First-principles data

compound & symmetry & case & method & remark & result \\
\hline
Ba$_2$Ir$_3$O$_9$ & I23, no. 197 & oxygen vacancy diffusion, path: the easiest & r²SCAN on a learned potential's paths & - & E$_{mig}$ 1.10 eV \\
ZnInGaO$_4$ & R3m, no. 160 & oxygen vacancy diffusion, ion charge: -2, path: the easiest & r²SCAN on a learned potential's paths & - & E$_{mig}$ 1.50 eV \\
zinc-blende ZnTe & F$\bar{4}$3m, no. 216 & Si$_{\mathrm{i}}$ migration, q = +2 & HSE06 & - & migration barrier in all three dimensions 1.28 eV \\
zinc-blende CdTe & - & H$_{\mathrm{i}}$ migration, q = -1 & r2SCAN & this method missed its lab check & migration energy for three-dimensional diffusion 0.80 eV \\
HfSiO4 & - & N migration by the vacancy mechanism, zircon-type, on O's site, paired with a vacancy of O, charge -1 & RPA+ on r²SCAN's orbitals & At the highest saddle the closed shell isn't the lowest electronic state; this method missed its lab check & migration energy E$_m$ parallel to [0 1 0] 4.07 eV \\
zinc-blende BN & F$\bar{4}$3m, no. 216 & migration of the La$_{\mathrm{B}}$–Vac$_{\mathrm{B}}$ pair, q = -3 & HSE06 & - & migration barrier in all three dimensions 5.13 eV \\
anatase TiO$_2$ & I4$_1$/amd, no. 141 & H$_{\mathrm{i}}$ migration, q = +1 & HSE06 & - & barrier to migration along the (0 0 1) plane 0.51 eV \\
Ge & - & N migration by the interstitial mechanism, diamond-cubic, charge +1 & r2SCAN & The final single points moved r2SCAN's barrier by -0.13 eV, so it depends on the k-points, or on which electronic state a run finds & migration energy for three-dimensional diffusion 0.58 eV \\
ordered zinc-blende InGaAs$_2$ & - & Ge$_{\mathrm{i}}$ migration, q = +2 & r2SCAN & - & hopping barrier within the (0 0 1) plane 1.03 eV \\
3C-SiC & - & Ge$_{\mathrm{i}}$ migration, q = +4 & RPA+ on HSE06's orbitals & this method missed its lab check & migration energy for three-dimensional diffusion 4.05 eV \\
β-Ga$_2$O$_3$ & C2/m, no. 12 & migration of the Cl$_{\mathrm{O}}$–Vac$_{\mathrm{O}}$ pair, q = +3 & HSE06 & The guest and the vacancy have formal charges of one sign, so they may repel, and be kept together only by the definition & E$_{mig}$ along [0 1 0] 1.93 eV; maximum saddle-point energy of jumps in which the solute moves 1.33 eV \\
HfO2 & P21/c & Sr migration by the vacancy mechanism, monoclinic, on Hf's site, paired with a vacancy of Hf, charge -6 & HSE06 & The guest and the vacancy have formal charges of one sign, so they may repel, and be kept together only by the definition & barrier to migration along the (1 0 0) plane 3.16 eV \\
rhombohedral LiTaO$_3$ & R3c, no. 161 & Cu$_{\mathrm{i}}$ migration, q = +1 & HSE06 & - & barrier to migration along the (0 0 1) plane 0.76 eV \\
Al2O3 & C2/m & Au migration by the interstitial mechanism, θ-phase, charge +1 & r2SCAN & - & E$_{mig}$ along [0 1 0] 0.40 eV; upper bound to the energy barrier for 2D migration in the (2 0 $\bar{1}$) plane 2.54 eV; upper-bound migration barrier for 3D percolation 3.12 eV \\
tetragonal SrTiO$_3$ & - & N$_{\mathrm{i}}$ migration, q = -1 & CCSD(T) embedded in RPA+ & this method missed its lab check & migration energy for three-dimensional diffusion 1.16 eV \\
zinc-blende InP & - & Ga$_{\mathrm{i}}$ migration, q = +1 & RPA+ on HSE06's orbitals & - & migration energy for three-dimensional diffusion 1.04 eV \\